Computed values

Rb2Hg3Se4 (Ibam); r²SCAN+rVV10; electrons per atom (filled shells, Rb 4p) 6.0; band centre from the valence band top (filled shells, Rb 4p) -10.68 eV; electrons per atom (filled shells, Hg 5d) 9.9; band centre from the valence band top (filled shells, Hg 5d) -6.32 eV; electrons per atom (filled shells, Se 4p) 5.0; band centre from the valence band top (filled shells, Se 4p) -1.63 eV
BaMg₂InGe (I4mm); r²SCAN; unscreened plasma energy of free electrons 3.66 eV; least unscreened plasma energy over polarisations 2.30 eV; lowest plasmon 11.24 eV; plasmonic quality −ε1/ε2 at 633 nm 0.01; sunlight absorbed by an opaque piece 49 %; daylight through a 10 nm film 28 %
MnCuAu₄ (P4/mmm); r²SCAN; magnetic moment 0.0 μB/atom
Y₆Ag₅ (Immm); r²SCAN; plasma frequency 3.14 eV; rms Fermi velocity 3.70 ×10⁵ m/s; resistivity times mean free path 19.6 ×10⁻¹⁶ Ω m²; lowest plasma frequency 2.33 eV; highest plasma frequency 3.66 eV; resistivity times mean free path along best axis 14.9 ×10⁻¹⁶ Ω m²
MoO₂Te (P-1); r²SCAN+U; states at Fermi level with spin-orbit coupling 0.19 per eV per atom
CaPbGeO5 (C2/c); r²SCAN; volume 14 Å³/atom
BaCrThN₄ (P2₁/m); r²SCAN; calculated least direct gap with spin-orbit coupling 2.10 eV
SrAu₉Sn₂ (R-3m); r²SCAN; colour CIELAB (L*) 80; colour CIELAB (a*) 5; colour CIELAB (b*) 1; colour CIELAB (C*) 5